First-principles data

formula; space group; case; functional; remark; result
hexagonal TiSe2 (titanium diselenide); P63mc; -; r²SCAN+rVV10; -; DOS near E_F (about ±0.2 eV) 0.261 states/eV per atom
monoclinic Al6 Ta1; C2/m; -; PBEsol+SOC; -; DOS near E_F (about ±0.2 eV) 0.469 states/eV per atom
PdAu4Ag3; I4/mmm; +2.4% biaxial strain in the (001) plane; r²SCAN+D3(BJ)+SOC; -; "DOS near E_F (about ±0.2 eV) 0.280 states/eV per atom; strain energy E_s 5.027 meV per atom; half-trace of the in-plane stress tensor (compression negative) 1.784 GPa"
trigonal Ti2 W7; P-3m1; lattice parameters set to Hf2W7 values; DFT-PBEsol; -; DOS near E_F (about ±0.2 eV) 0.801 states/eV per atom
LaIrGa2; Cmcm; -; DFT-r2SCAN; -; DOS near E_F (about ±0.2 eV) 0.612 states/eV per atom
Ag2InSbSe4; I-4m2; +1% biaxial strain in the (001) plane, other dimensions held; DFT-PBEsol; -; "DOS near E_F (about ±0.2 eV) 0.276 states/eV per atom; strain energy E_s 2.432 meV per atom; half-trace of the in-plane stress tensor (compression negative) 1.745 GPa"
tetragonal Au1 Ni4 Sn5; P4/mmm; -; DFT-r2SCAN; doubtful; DOS near E_F (about ±0.2 eV) 0.544 states/eV per atom
NiCu6Zn; P4/mmm; -; optPBE-vdW; -; DOS near E_F (about ±0.2 eV) 0.370 states/eV per atom
FeRhNi4; Amm2; +2% biaxial strain in the (001) plane; DFT-r2SCAN; -; "DOS near E_F (about ±0.2 eV) 0.781 states/eV per atom; electron spin polarization in an energy window around E_F -68.99 %; largest single-site spin moment (m_max) 3.133 Bohr magnetons"
tetragonal Zr2Si (dizirconium silicide); I4/mcm; -2.4% uniaxial strain parallel to [110]; DFT-r2SCAN; -; "DOS near E_F (about ±0.2 eV) 0.505 states/eV per atom; strain energy E_s 7.486 meV per atom; uniaxial stress σ (positive in tension) -5.110 GPa"
orthorhombic Au1 In4 Pd1 Sr2; Amm2; -; WC; -; DOS near E_F (about ±0.2 eV) 0.419 states/eV per atom
orthorhombic Ba1 Ir1 K2 O5; Immm; under an applied pressure of 8 GPa; DFT-r2SCAN; -; DOS near E_F (about ±0.2 eV) 0.569 states/eV per atom
monoclinic Ba1 Bi4 Ga2 Mg1 Sr1; Cm; -; PBEsol+D3(BJ); doubtful; DOS near E_F (about ±0.2 eV) 0.233 states/eV per atom
trigonal Mn3 Pd1 Pt2; P3m1; -; DFT-HSE06; not the ground state; "DOS near E_F (about ±0.2 eV) 0.418 states/eV per atom; electron spin polarization in an energy window around E_F -30.55 %; largest single-site spin moment (m_max) 4.343 Bohr magnetons"
Co7Pd; P-6m2; -; BEEF-vdW; -; "DOS near E_F (about ±0.2 eV) 0.869 states/eV per atom; electron spin polarization in an energy window around E_F -67.41 %; largest single-site spin moment (m_max) 1.693 Bohr magnetons"
orthorhombic Al2 As1 In3 N4; Imm2; (001) biaxial strain, ε = +1.6%; DFT-PBEsol; -; "DOS near E_F (about ±0.2 eV) 0.084 states/eV per atom; strain energy E_s 3.035 meV per atom; half-trace of the in-plane stress tensor (compression negative) 2.108 GPa"